Simulation summary

## CaTi2O5 (C2)
HSE06 hybrid DFT results
electronic permittivity: 4.47
refractive index: 2.11
birefringence: 0.127
reflectance below the gap: 0.128
electronic polarisability: 12.2 Å³ per formula unit

## erbium cobalt bromide (Er6CoBr10) (#2)
r²SCAN+rVV10 results
mean phonon frequency: 113 cm-1
Debye temperature of the mean phonon frequency: 217 K
widest phonon gap: 70 cm-1
zero point energy: 21.1 meV/atom
isochoric specific heat at 298 K: 0.221 J/(g K)

## lutetium yttrium oxide (LuYO3) (#194)
HSE06 hybrid DFT results
electronic permittivity: 3.58
refractive index: 1.89
birefringence: 0.038
reflectance below the gap: 0.095
electronic polarisability: 8.08 Å³ per formula unit

## Rb5Au3O2 (Pbam)
r²SCAN+rVV10 results
mean on site force constant (Rb): 35 N/m
mean on site force constant (Au): 81 N/m
mean on site force constant (O): 131 N/m

## Na2BeB2O5 (#15), electrons
HSE06 + SOC results
highest power factor over relaxation time (300 K): 3.2 ×10¹⁰ W/(m K² s)
highest power factor over relaxation time (600 K): 8.8 ×10¹⁰ W/(m K² s)
highest power factor over relaxation time (900 K): 16 ×10¹⁰ W/(m K² s)

## lanthanum orthotellurate (#150)
r2SCAN meta-GGA results
remark: has imaginary modes; without LO-TO splitting
highest zone-center phonon frequency: 724 cm-1

## Sr2Pt(OH)8 (#14)
r2SCAN meta-GGA results
rms displacement at 298 K (O, a): 0.104 Å
rms displacement at 298 K (O, b): 0.107 Å
rms displacement at 298 K (O, c): 0.108 Å
rms displacement at 298 K (H, a): 0.153 Å
rms displacement at 298 K (H, b): 0.171 Å
rms displacement at 298 K (H, c): 0.167 Å

## Y(SeO4)F (C2/m)
r2SCAN meta-GGA results
formation energy: -2.3 eV/atom